Calculated properties

TaSeCl (space group P21/m) / r²SCAN+rVV10 / density of states at the Fermi level with spin-orbit coupling 0.17 per eV per atom
ordered Ba₀.₅Sr₀.₅F₂ (space group I4₁/amd) / r2SCAN / n-type DOS effective mass 0.52 m₀ / conduction band effective density of states Nc at 300 K 9.4e+18 cm⁻³ / splitting between the lowest and second-lowest conduction bands 0.53 eV / hole effective mass mh* 5.3 m₀ / mdh* 17 m₀ / valence band effective density of states Nv at 300 K 1.8e+21 cm⁻³